A15 V3Ir (Pm-3n) by DFT-PBEsol => electronic density of states near the Fermi level (within about 0.2 eV) 0.686 states/eV per atom
Ga2Cu (P-3m1) by DFT-r2SCAN => electronic density of states near the Fermi level (within about 0.2 eV) 0.248 states/eV per atom, average electron speed at the Fermi level 11.39 10⁵ m/s
CsCl-type MgPd (Pm-3m) by DFT-PBEsol => electronic density of states near the Fermi level (within about 0.2 eV) 0.450 states/eV per atom, average electron speed at the Fermi level 7.835 10⁵ m/s, direction-averaged Drude plasma frequency 7.569 eV, bulk resistivity × MFP, directional mean 8.105 10⁻¹⁶ Ω m²
AlCu (P4/nmm) by rev-vdW-DF2 => electronic density of states near the Fermi level (within about 0.2 eV) 0.259 states/eV per atom, average electron speed at the Fermi level 9.160 10⁵ m/s
Ti2CGe (P63/mmc), on the lattice of Ti2CS by DFT-PBE (remark: doubtful) => electronic density of states near the Fermi level (within about 0.2 eV) 0.599 states/eV per atom
Pt (Fm-3m), -1.2% biaxial strain in the (001) plane by DFT (LDA) => electronic density of states near the Fermi level (within about 0.2 eV) 1.705 states/eV per atom, average electron speed at the Fermi level 4.488 10⁵ m/s, direction-averaged Drude plasma frequency 9.145 eV, unscreened plasma energy in the basal plane 9.173 eV, intraband plasma frequency ω_p (E ∥ c) 9.090 eV, bulk resistivity × MFP, directional mean 3.397 10⁻¹⁶ Ω m² [measured: unstrained Pt (Fm-3m): plasma energy = 6.6 eV (300 K, infrared Drude fit); unstrained Pt (fcc, Fm-3m): plasma energy = 5.15 eV (optical)]
L12 Pt3Sn, at 6 GPa by DFT (LDA) => electronic density of states near the Fermi level (within about 0.2 eV) 0.291 states/eV per atom, average electron speed at the Fermi level 3.256 10⁵ m/s
hcp Zn (P63/mmc), +2.4% biaxial strain in the (0001) plane by DFT-PBE (remark: doubtful: the average over energy may be far from the value at the Fermi level itself, and can even change the other way) => electronic density of states near the Fermi level (within about 0.2 eV) 0.205 states/eV per atom
TiAlN2 (P4/nmm) by optB86b-vdW => electronic density of states near the Fermi level (within about 0.2 eV) 0.198 states/eV per atom
Nb3Sb (Pm-3n), at 3 GPa by DFT (LDA) (remark: doubtful) => electronic density of states near the Fermi level (within about 0.2 eV) 0.463 states/eV per atom
ZrTa2C3 (P-3m1) by rev-vdW-DF2 => electronic density of states near the Fermi level (within about 0.2 eV) 0.283 states/eV per atom
ZrGa3 (I4/mmm), on the lattice of TiGa3 by DFT-r2SCAN => electronic density of states near the Fermi level (within about 0.2 eV) 0.240 states/eV per atom, average electron speed at the Fermi level 8.139 10⁵ m/s, direction-averaged Drude plasma frequency 5.481 eV, unscreened plasma energy in the basal plane 5.616 eV, intraband plasma frequency ω_p (E ∥ c) 5.202 eV, bulk resistivity × MFP, directional mean 14.61 10⁻¹⁶ Ω m²